Computed values

Crystal  Symmetry  Case  expt.  Method  Remark  Result
Be1 O1  P63/m  at 300 K  Be1 O1 (beryllia, P63mc): thermal conductivity 260 W/(m K) (298 K)  r2SCAN  -  lattice component of thermal conductivity (κl) 83 W/(m K); isotope-pure lattice thermal conductivity (LTC) 84 W/(m K); lattice thermal conductivity κL for 100 nm grains 36 W/(m K); phonon thermal diffusivity 31 mm²/s; isochoric heat capacity per unit volume 2.69 MJ/(m³ K); Cv-weighted anharmonic phonon linewidth as % of frequency 0.88
Sn3 Ti5  P63/mcm  at 300 K  -  r2SCAN  metallic, and in good metals electrons carry most of the heat; the lattice part leaves out scattering by electrons, so may be too high  lattice component of thermal conductivity (κl) 5.9 W/(m K); isotope-pure lattice thermal conductivity (LTC) 6.2 W/(m K); lattice thermal conductivity κL for 100 nm grains 4.3 W/(m K); phonon thermal diffusivity 2.9 mm²/s; isochoric heat capacity per unit volume 2.03 MJ/(m³ K); Cv-weighted anharmonic phonon linewidth as % of frequency 0.76
As1 Na1 Sr1  P-62m  at 300 K  -  r2SCAN+rVV10  -  lattice component of thermal conductivity (κl) 2.8 W/(m K); isotope-pure lattice thermal conductivity (LTC) 2.8 W/(m K); lattice thermal conductivity κL for 100 nm grains 2.1 W/(m K); phonon thermal diffusivity 1.9 mm²/s; isochoric heat capacity per unit volume 1.49 MJ/(m³ K); Cv-weighted anharmonic phonon linewidth as % of frequency 1.3
B6 Cr1 O18 Sr6 Y1  R-3  at 300 K  -  r2SCAN+U  -  lattice component of thermal conductivity (κl) 2.3 W/(m K); isotope-pure lattice thermal conductivity (LTC) 2.3 W/(m K); lattice thermal conductivity κL for 100 nm grains 1.8 W/(m K); phonon thermal diffusivity 0.99 mm²/s; isochoric heat capacity per unit volume 2.29 MJ/(m³ K); Cv-weighted anharmonic phonon linewidth as % of frequency 2.3
Ag1 Ga1 Ge1 Se4  I-4  at 600 K  -  r2SCAN+rVV10  -  lattice component of thermal conductivity (κl) 1.1 W/(m K); isotope-pure lattice thermal conductivity (LTC) 1.1 W/(m K); lattice thermal conductivity κL for 100 nm grains 0.82 W/(m K); phonon thermal diffusivity 0.68 mm²/s; isochoric heat capacity per unit volume 1.65 MJ/(m³ K); Cv-weighted anharmonic phonon linewidth as % of frequency 4.4
Ba2 Hf1 N4 Zr1  P4mm  at 600 K  -  r2SCAN  -  lattice thermal conductivity along the a axis 3.1 W/(m K); lattice thermal conductivity along the b axis 3.1 W/(m K); lattice thermal conductivity along [001] 1.9 W/(m K)
Cu2As2Se5  C2/m  at 300 K  -  r2SCAN+rVV10  metallic, and in good metals electrons carry most of the heat; the lattice part leaves out scattering by electrons, so may be too high  lattice component of thermal conductivity (κl) 1.1 W/(m K); isotope-pure lattice thermal conductivity (LTC) 1.1 W/(m K); lattice thermal conductivity κL for 100 nm grains 0.92 W/(m K); phonon thermal diffusivity 0.64 mm²/s; isochoric heat capacity per unit volume 1.72 MJ/(m³ K); Cv-weighted anharmonic phonon linewidth as % of frequency 6.7
Ho1 O2 Rb1  R-3m  at 600 K  -  r2SCAN  -  lattice thermal conductivity along the a axis 4.6 W/(m K); lattice thermal conductivity along the b axis 4.6 W/(m K); lattice thermal conductivity along [001] 2.2 W/(m K)
Ho1 O6 Ru1 Sr2  P21/c  at 300 K  -  r2SCAN  -  lattice thermal conductivity along the a axis 3.2 W/(m K); lattice thermal conductivity along the b axis 3.2 W/(m K); lattice thermal conductivity along [001] 3.3 W/(m K)
Ca2MnAs2  Ibam  at 300 K  -  r2SCAN  -  lattice thermal conductivity along the a axis 3.2 W/(m K); lattice thermal conductivity along the b axis 2.5 W/(m K); lattice thermal conductivity along [001] 4.2 W/(m K)
As3 N1 Sn2 Zn2  C2  at 600 K  -  r2SCAN  -  lattice thermal conductivity along the a axis 4.7 W/(m K); lattice thermal conductivity along the b axis 4.4 W/(m K); lattice thermal conductivity along [001] 4.4 W/(m K)
Bi2 La1 Li3  P-3m1  at 300 K  -  r2SCAN  -  lattice thermal conductivity along the a axis 3.9 W/(m K); lattice thermal conductivity along the b axis 3.9 W/(m K); lattice thermal conductivity along [001] 3.1 W/(m K)
Be1 Cr1 Dy3 S7  P63  at 300 K  -  r2SCAN  -  lattice component of thermal conductivity (κl) 2.1 W/(m K); isotope-pure lattice thermal conductivity (LTC) 2.1 W/(m K); lattice thermal conductivity κL for 100 nm grains 1.4 W/(m K); phonon thermal diffusivity 1.1 mm²/s; isochoric heat capacity per unit volume 1.85 MJ/(m³ K); Cv-weighted anharmonic phonon linewidth as % of frequency 1.7
As1 Cr1 O6 V1  P42nm  at 300 K  -  r2SCAN+U  -  lattice thermal conductivity along the a axis 24 W/(m K); lattice thermal conductivity along the b axis 24 W/(m K); lattice thermal conductivity along [001] 29 W/(m K)
Cu1 S7 Sn1 Y3  P63  at 600 K  -  r2SCAN  -  lattice component of thermal conductivity (κl) 0.73 W/(m K); isotope-pure lattice thermal conductivity (LTC) 0.73 W/(m K); lattice thermal conductivity κL for 100 nm grains 0.66 W/(m K); phonon thermal diffusivity 0.39 mm²/s; isochoric heat capacity per unit volume 1.89 MJ/(m³ K); Cv-weighted anharmonic phonon linewidth as % of frequency 5.2
Bi1 O2 Y2  I4/mmm  at 300 K  -  r2SCAN  metallic, and in good metals electrons carry most of the heat; the lattice part leaves out scattering by electrons, so may be too high  lattice component of thermal conductivity (κl) 4.1 W/(m K); isotope-pure lattice thermal conductivity (LTC) 4.2 W/(m K); lattice thermal conductivity κL for 100 nm grains 3.7 W/(m K); phonon thermal diffusivity 2.4 mm²/s; isochoric heat capacity per unit volume 1.75 MJ/(m³ K); Cv-weighted anharmonic phonon linewidth as % of frequency 2.6
Fe1 In2 O4  I41/amd  at 600 K  -  r2SCAN+U  -  lattice thermal conductivity along the a axis 4.8 W/(m K); lattice thermal conductivity along the b axis 4.8 W/(m K); lattice thermal conductivity along [001] 4.9 W/(m K)
Ba1 Hf1 N2  P4/nmm  at 600 K  -  r2SCAN  -  lattice component of thermal conductivity (κl) 3.2 W/(m K); isotope-pure lattice thermal conductivity (LTC) 3.2 W/(m K); lattice thermal conductivity κL for 100 nm grains 2.7 W/(m K); phonon thermal diffusivity 1.5 mm²/s; isochoric heat capacity per unit volume 2.18 MJ/(m³ K); Cv-weighted anharmonic phonon linewidth as % of frequency 4.0
phenakite (Be2SiO4)  -  at 600 K  -  r2SCAN  -  lattice component of thermal conductivity (κl) 23 W/(m K); isotope-pure lattice thermal conductivity (LTC) 23 W/(m K); lattice thermal conductivity κL for 100 nm grains 14 W/(m K); phonon thermal diffusivity 6.0 mm²/s; isochoric heat capacity per unit volume 3.90 MJ/(m³ K); Cv-weighted anharmonic phonon linewidth as % of frequency 0.91
As2 K2 Si1  Ibam  at 600 K  -  r2SCAN+rVV10  -  lattice thermal conductivity along the a axis 0.66 W/(m K); lattice thermal conductivity along the b axis 0.54 W/(m K); lattice thermal conductivity along [001] 1.5 W/(m K)
Ba1 P3  C2/m  at 600 K  -  r2SCAN  -  lattice thermal conductivity along the a axis 2.1 W/(m K); lattice thermal conductivity along the b axis 1.4 W/(m K); lattice thermal conductivity along [001] 1.2 W/(m K)
K1 Na3 O5 W1  C2/m  at 300 K  -  r2SCAN  -  lattice thermal conductivity along the a axis 2.1 W/(m K); lattice thermal conductivity along the b axis 2.1 W/(m K); lattice thermal conductivity along [001] 1.6 W/(m K)
calcite LuBO3  -  at 300 K  -  r2SCAN  -  lattice component of thermal conductivity (κl) 8.9 W/(m K); isotope-pure lattice thermal conductivity (LTC) 9.0 W/(m K); lattice thermal conductivity κL for 100 nm grains 5.3 W/(m K); phonon thermal diffusivity 3.7 mm²/s; isochoric heat capacity per unit volume 2.40 MJ/(m³ K); Cv-weighted anharmonic phonon linewidth as % of frequency 1.7
Al3 Fe1 O8 Zn2  R-3m  at 600 K  -  r2SCAN+U  -  lattice thermal conductivity along the a axis 11 W/(m K); lattice thermal conductivity along the b axis 11 W/(m K); lattice thermal conductivity along [001] 12 W/(m K)
Cr1 O6 Tb1 Te1  P-31c  at 300 K  -  r2SCAN+U  -  lattice thermal conductivity along the a axis 12 W/(m K); lattice thermal conductivity along the b axis 12 W/(m K); lattice thermal conductivity along [001] 9.7 W/(m K)
Gd1 La7 O12  I212121  at 300 K  -  r2SCAN  -  lattice thermal conductivity along the a axis 6.0 W/(m K); lattice thermal conductivity along the b axis 5.9 W/(m K); lattice thermal conductivity along [001] 5.8 W/(m K)
Ho2 S3  Pnma  at 600 K  -  r2SCAN  -  lattice component of thermal conductivity (κl) 1.8 W/(m K); isotope-pure lattice thermal conductivity (LTC) 1.8 W/(m K); lattice thermal conductivity κL for 100 nm grains 1.5 W/(m K); phonon thermal diffusivity 0.92 mm²/s; isochoric heat capacity per unit volume 1.92 MJ/(m³ K); Cv-weighted anharmonic phonon linewidth as % of frequency 4.0
Nd2Fe2O3Se2  I4/mmm  at 600 K  -  r2SCAN  -  lattice thermal conductivity along the a axis 2.6 W/(m K); lattice thermal conductivity along the b axis 2.6 W/(m K); lattice thermal conductivity along [001] 0.66 W/(m K)
Ge1 Ta3  P42/n  at 300 K  -  r2SCAN  metallic, and in good metals electrons carry most of the heat; the lattice part leaves out scattering by electrons, so may be too high  lattice thermal conductivity along the a axis 6.6 W/(m K); lattice thermal conductivity along the b axis 6.6 W/(m K); lattice thermal conductivity along [001] 8.0 W/(m K)
CsYCdSe3  Cmcm  at 600 K  -  r2SCAN+rVV10  -  lattice thermal conductivity along the a axis 1.0 W/(m K); lattice thermal conductivity along the b axis 0.35 W/(m K); lattice thermal conductivity along [001] 0.73 W/(m K)
CaMn2PN  Cmcm  at 600 K  -  r2SCAN  -  lattice thermal conductivity along the a axis 5.1 W/(m K); lattice thermal conductivity along the b axis 4.7 W/(m K); lattice thermal conductivity along [001] 6.2 W/(m K)
Fe1 Ga1 Hf1 Ir1  F-43m  at 600 K  -  r2SCAN  -  lattice component of thermal conductivity (κl) 5.5 W/(m K); isotope-pure lattice thermal conductivity (LTC) 5.6 W/(m K); lattice thermal conductivity κL for 100 nm grains 4.3 W/(m K); phonon thermal diffusivity 2.0 mm²/s; isochoric heat capacity per unit volume 2.79 MJ/(m³ K); Cv-weighted anharmonic phonon linewidth as % of frequency 1.1